crystal & system & theory & remark & ETS − E(gas-phase reactant) [eV] \\
\hline
the reaction Ru(dmbd)(CO)3* → Ru(CH3C(CH)C(CH2)CH3)(CO)3* + H* on Ru(10-15) precovered with 5.9 CO per nm² & 1.69 nm² cell, dmbd: 2,3-dimethylbutadiene & r2SCAN+rVV10//rev-vdW-DF2 & the same calculation in rev-vdW-DF2 missed its lab check on clean surfaces' barriers; any barrier to entering the layer is left out & -4.41 \\
N2H4* → NH2NH* + H* on acac-precovered Rh(211) (1.7 acac/nm²) & 1.78 nm² cell, acac: acetylacetonate & r2SCAN+rVV10//rev-vdW-DF2 & the same calculation in rev-vdW-DF2 missed its lab check on clean surfaces' barriers; any barrier to entering the layer is left out; the slab's lower magnetic state isn't used & -1.15 \\
HCOOH* → CHOH* + O* on Ir(111) at an hfac precoverage of 1.9 nm⁻² & 1.61 nm² cell, hfac: hexafluoroacetylacetonate & optB88-vdW//rev-vdW-DF2 & the same calculation in rev-vdW-DF2 missed its lab check on clean surfaces' barriers; any barrier to entering the layer is left out & 0.15 \\
decomposition of surface-bound CH3OH to surface-bound CH2OH and H on Mo(321) with 2.7 coadsorbed CH2CHCH2 per nm² & A = 1.11 nm² & r2SCAN+rVV10//rev-vdW-DF2 & the same calculation in rev-vdW-DF2 missed its lab check on clean surfaces' barriers; the layer rearranges into a higher form than its reference, and a lower one may exist; any barrier to entering the layer is left out & -0.11 \\